DFT results

- H_i close to the Ge(001)–HfO2 boundary, depth 3.9 Å in Ge at interface 1 (top (001) Ge face against HfO2), bonded to 1 Ge in charge state +1 and to 1 Ge in charge state -1: HISS (remark: one site in one model; includes a wider rearrangement of the stack; not converged with the cell's size; its depth differs with its charge; the same calculation in HSE06 missed its lab check) effective correlation energy U (charge 0) -2.42 eV
- Si vacancy near the pseudomorphic Si0.5Ge0.5/Si(001) interface, 4.8 Å into Si from interface 1, 4-fold Si-coordinated site: HISS (remark: one site in one model; a nearby site is lower; a lower state of another sort isn't counted; the same calculation in HSE06 missed its lab check) effective correlation energy U (charge +1) 0.28 eV
- an Al vacancy near the interface of pseudomorphic Al0.25Ga0.75N on GaN(0001), 6.1 Å into the Al0.25Ga0.75N from interface 2, the N face, (000-1), of GaN against Al0.25Ga0.75N, at a site bonded to 4 N: r2SCAN (remark: one site in one model; the defect moves or rebonds away from this site; a broken-symmetry spin state; the same calculation in HSE06 missed its lab check) effective correlation energy U (charge +2) -0.42 eV, effective correlation energy U (charge +1) 0.03 eV
- V_In close to the interface of HfO2 and In-terminated InAs(001), 3.5 Å into the InAs from interface 2, the lower cation-terminated (001) face of InAs against HfO2, at a site bonded to 4 As: TASK (remark: one site in one model; a nearby site is lower; a lower state of another sort isn't counted; not converged with the cell's size; the same calculation in HSE06 missed its lab check) effective correlation energy U (charge -2) -0.42 eV
- N_O defect near the interface of SiO2 with the polar faces of GaN, 6.0 Å into amorphous SiO2 from interface 2 (N face, (000-1), of GaN), site bonded to 2 Si: HSE06 (remark: one site in one model; a lower electronic state wasn't relaxed; includes a wider rearrangement of the stack; not converged with the cell's size; this method missed its lab check) effective correlation energy U (charge +2) 1.40 eV
- interstitial O in amorphous Ga-Zn oxide (Ga:Zn = 1:5), at a site where it rests at charge 0 as a peroxide ion, with O bonded to Ga at 1.93 Å, Zn at 2.03 Å, Zn at 2.18 Å, and O bonded to Zn at 2.07 Å, Ga at 2.25 Å: DD-PBE0 (remark: a learned potential made the glass; not checked against measurements, and a related check on crystals missed; a single hole may be bound too weakly; one site in one model; includes a lasting rearrangement of the glass) effective correlation energy U -0.48 eV
- interstitial H in the near-interface region of the Al2SiO5/GaN(0001) system, Ga-face (0001) GaN/amorphous Al2SiO5 interface 1, 1.8 Å on the a-Al2SiO5 side, bonded to 1 O in charge state +1, to 1 Si in charge state -1: HISS (remark: one site in one model; includes a wider rearrangement of the stack; the H stays a proton, with its electrons on the stack's own atoms; not converged with the cell's size; its depth differs with its charge; the same calculation in HSE06 missed its lab check) effective correlation energy U (charge 0) -3.67 eV
- near-interfacial V_Ge center in an Al2O3-on-Ge(001) stack, Ge region, 3.3 Å from its upper (001) boundary with Al2O3 (interface no. 1), 4 Ge in the site's first coordination shell: r2SCAN (remark: one site in one model; not converged with the cell's size; the same calculation in HSE06 missed its lab check) effective correlation energy U (charge -3) 0.25 eV